DFT results

Task: estimate the DFT-HSE06 result for the (Sc_Hf + Si_Hf) complex in HfO₂ (space group Pca2₁, #29) (charge -2, spin 1/2, about C1 symmetry, nucleus: O with 1 Si at 1.70 Å and 2 Hf at 2.09 to 2.24 Å, 1.7 Å from the atom with the most spin) (remark: the electron may be partly the host's own; the sign means little, as η is near 1).
Answer: ¹⁷O quadrupole coupling constant -3.57 MHz and EFG asymmetry parameter η 0.96

Q: What does r2SCAN on HSE06 geometries give for Cr on Al's site in α-Al2O3 (space group R-3c) (charge -1, spin 2, about C1 symmetry, nucleus: O with 3 Al at 1.80 to 1.91 Å and 1 Cr at 2.02 Å, 2.02 Å from the atom with the most spin)?
A: The ¹⁷O quadrupole coupling constant is 2.09 MHz and the N↑ − N↓ in the atom's Voronoi cell is 0.067 electrons.

Task: estimate the DFT-HSE06 result for the Ru_Zr defect in baddeleyite (ZrO₂) (charge -3, spin 1/2, about C1 symmetry, nucleus: O with 2 Zr at 1.92 to 2.00 Å, 2.89 Å from the atom with the most spin) (remark: this charge is never the stable one; the sign means little, as η is near 1).
Answer: ¹⁷O quadrupole coupling constant 1.29 MHz and EFG asymmetry parameter η 1